Crystal	Symmetry	Case	Method	Result	experiment
ZnSnPSb	Pmm2	-	PBEsol	average DOS within approximately ±0.2 eV of the Fermi level 0.078 states/eV per atom	-
In2Co3Ni3C2	P-4m2	-	r²SCAN	average DOS within approximately ±0.2 eV of the Fermi level 0.650 states/eV per atom; DOS spin polarization near EF -41.53 %; highest spin moment of any atom 1.169 Bohr magnetons	-
TiTaRuCo5	Pmm2	-	LDA	average DOS within approximately ±0.2 eV of the Fermi level 1.121 states/eV per atom	-
RbCuAlN2	P-4m2	+0.5% biaxial strain in the (001) plane	PBEsol	average DOS within approximately ±0.2 eV of the Fermi level 0.528 states/eV per atom; DOS spin polarization near EF 25.66 %; highest spin moment of any atom 0.250 Bohr magnetons; E_strained − E_unstrained 0.393 meV/atom; ⟨σ∥⟩ (tension positive) 0.722 GPa	-
MoAg	Cmmm	biaxially strained by -1% in the (100) plane	RPBE	average DOS within approximately ±0.2 eV of the Fermi level 0.729 states/eV per atom; average Fermi velocity 5.484 10⁵ m/s	-
Ta3W2Ru5	P2/m	-2% biaxial strain in the (001) plane	PBE	average DOS within approximately ±0.2 eV of the Fermi level 0.645 states/eV per atom; ⟨σ∥⟩ (tension positive) -7.569 GPa	-
CoFe	R-3m	initially CuPt-type	r²SCAN	average DOS within approximately ±0.2 eV of the Fermi level 0.783 states/eV per atom; average Fermi velocity 3.479 10⁵ m/s; DOS spin polarization near EF -67.37 %; highest spin moment of any atom 2.843 Bohr magnetons	CoFe (ordered CsCl type, Pm-3m): ordered moment 3.05 μB (for Fe, approximate)
AuCuSn2	P-3m1	biaxially strained by +0.8% in the (0001) plane	LDA	average DOS within approximately ±0.2 eV of the Fermi level 0.311 states/eV per atom; average Fermi velocity 11.69 10⁵ m/s; E_strained − E_unstrained 1.470 meV/atom; ⟨σ∥⟩ (tension positive) 1.392 GPa	-